Calculated properties

At the LDA level, 1T-cobalt ditelluride shows a density of states within about 0.2 eV of the Fermi level of 0.498 states/eV per atom and a mean Fermi velocity of 5.868 10⁵ m/s.
According to PBE, copper indium aluminum oxide (Cu2InAlO4) (space group P-3m1, no. 164) (on the lattice of Cu2InGaO4) has a calculated band gap of 0.52 eV.
According to rigid-ion Morse (force field), cobalt ferrite (space group Fd-3m, no. 227) (at 10 GPa) has a volume of 9.8 Å³ per atom.
At the BLYP level, titanium platinum nickel silicide (Ti2PtNiSi2) (space group Pmn2_1, no. 31) shows a formation energy of -0.77 eV per atom.